Computed values

compound & method & remark & result \\
\hline
CrB-type NiB (111) deposited on rhombohedral LaCuO$_2$ (01$\bar{1}$2), coincidence cell 2 & r2SCAN+rVV10 with HSE06 band edges & this method failed a lab check: a barrier's change between two metals on one substrate & electron barrier 2.94 eV; hole barrier 0.881 eV \\
Bi (0001) on HfC (001) (rock salt type) & r2SCAN+rVV10 & - & work of separation 0.650 J/m²; work of adhesion (at most twice the metal's surface energy) 0.622 J/m²; contact angle 0 degrees; spacing 2.81 Å \\
β-Al1.25Ga0.75O3/β-Al1.5In0.25Ga0.25O3 on β-Al0.5Ga1.5O3(001) & a dielectric-dependent hybrid+SOC & this method failed a lab check: barrier for holes & hole barrier from the first layer into the second 0.0729 eV \\
cubic LaPt$_2$ (110)/orthorhombic La$_3$TaO$_7$ (001) stack & r2SCAN+rVV10 & this method failed a lab check: work of separation & work of separation 1.55 J/m² \\